Calculated properties

* Cs3Au2Cl (Immm): HSE atomic volume 48.7 Å³ per atom
* chalcopyrite CuBSe2 (I-42d), +0.5% biaxial strain in the (001) plane: r²SCAN+D3(BJ) elastic strain energy 0.369 meV atom⁻¹, average in-plane stress (σ$_{xx}$ + σ$_{yy}$)/2 (tensile > 0) 0.701 GPa
* triclinic Al$_2$BaSiSe$_6$ (P1, No. 1): PBEsol+D3 calculated E$_g$ 2.34 eV
* monoclinic HgMn$_2$SeTe$_2$ (Cm, No. 8): HSE12s (remark: not the ground state) atomic volume 31.6 Å³ per atom
* ZrNi6Al (P4/mmm): GGA-PBEsol density of states within about 0.2 eV of the Fermi energy 0.751 states/eV per atom
* Zn2SbTe (Amm2), on the lattice of Cu2SbTe: HSE density of states within about 0.2 eV of the Fermi energy 0.396 states/eV per atom, mean magnitude of the group velocity on the Fermi surface 6.762 10⁵ m/s
* cubic IrKCs$_2$H$_6$ (Fm$\bar{3}$m, No. 225): GGA-PBEsol (remark: doubtful) directional harmonic mean hole mass ⟨1/m$_h$*⟩⁻¹ 7.478 mₑ
* PdFeOTe (P4/nmm), at 1.5 GPa: GGA-PBEsol atomic volume 15.3 Å³ per atom
* cristobalite-type PNO (I2$_1$2$_1$2$_1$, No. 24), -3% (010) biaxial strain: SCAN calculated smallest valence-to-conduction band gap at the same k-point 6.151 eV
* LiHTe (Ama2): r²SCAN+D4 lowest zone-centre optic mode frequency (negative when imaginary) 57.96 cm-1, ⟨ε$_∞$⟩ 3.760, n$_∞$ (orientational average) 1.939
* Ba2Zr2AsP (Imma): HSE03 calculated E$_g$ 0.00 eV
* cubic ordered Co$_2$Si$_{0.75}$Ge$_{0.25}$ (Pm$\bar{3}$m, No. 221): GGA-PBEsol atomic volume 12.0 Å³ per atom